compound  space group  method  remark  magnetic moment [Bohr magnetons per atom]
K₂Ni₃O₆(O₂)  P1̄  r²SCAN+U  -  0.00
Y2AlCrO6  P21/c  r²SCAN+U  the magnetic order is undecided  0.00
Hf₃TiRe₂Ni₂  P4̄m2  r2SCAN  -  0.14
Cs2Pd3Bi7  P6mm  r2SCAN  -  0.00
Ba7BrClF12  P-6  r2SCAN  -  0.00
AgMnO₂  C2/m  r2SCAN  -  0.00
TeO2  I-42d  r²SCAN+D4  -  0.00
Rb₂AgHgF₆  I4/m  r2SCAN  -  0.00
U3Pt2AuGa3  P-62m  r2SCAN  -  0.85
Tm₂YbCO₂  P3̄m1  r2SCAN  4f moments left out; the magnetic order is undecided  0.02
KAg3Te2  P-3m1  HSEsol  -  0.00
SrMgZnBi₂  P3m1  HSE06+D3  -  0.00
NaAgCl3  Cc  HSEsol  -  0.00
HgTaS3  Cmcm  rev-vdW-DF2  -  0.00
Ta₃In  Pm3̄n  PBE  -  0.00
BaMg₂CdTe₄  I4̄2m  HSEsol  -  0.00
ScMn6Ga6  Amm2  r2SCAN  -  0.00
CrBS₃  R3̄  PBE  -  0.00
MnCl₂  P4₂/mnm  r²SCAN+U+rVV10  -  0.00
Co₃O₂(BO₃)  P2/m  PBE+U  the magnetic order is undecided  0.00
full-Heusler Fe2NbGa  Fm-3m  r2SCAN  -  0.00
NbS₂ICl  Cm  r²SCAN+rVV10  -  0.00
Cs₃La₂Cl₉  P3̄m1  r²SCAN+rVV10  -  0.00
ThAl  Pnma  r2SCAN  the magnetic order is undecided  0.23